Simulation summary

With r2SCAN+rVV10, we obtain for a free-standing (100) slab of nonpolar orthorhombic (Pbcn) Hf$_{0.5}$Zr$_{0.5}$O$_{2}$ with 6 cation layers (orientation given in the axes of a 4.9 × 5.7 × 5.2 Å cell, Hf planes alternating with Zr planes, 1 HF per surface, in-plane cell area 30 Å²) (remark: not checked against measurements) a spacing between cation layers 1 and 2 (counted from the surface, mean of both faces) of 2.442 Å, a spacing between cation layers 2 and 3 (counted from the surface, mean of both faces) of 2.492 Å and a spacing between cation layers 3 and 4 (counted from the surface, mean of both faces) of 2.468 Å.

Calculations on the 10-cation-layer free-standing (11$\bar{2}$0) slab of hexagonal wurtzite GaN (P63mc) (3 H$_{2}$O adsorbed on each surface per 29 Å² cell) with r2SCAN+rVV10 (remark: not checked against measurements) yield a spacing between cation layers 1 and 2 (counted from the surface, mean of both faces) of 2.444 Å, a spacing between cation layers 2 and 3 (counted from the surface, mean of both faces) of 1.618 Å, a spacing between cation layers 3 and 4 (counted from the surface, mean of both faces) of 1.576 Å, a spacing between cation layers 4 and 5 (counted from the surface, mean of both faces) of 1.597 Å and a spacing between cation layers 5 and 6 (counted from the surface, mean of both faces) of 1.585 Å.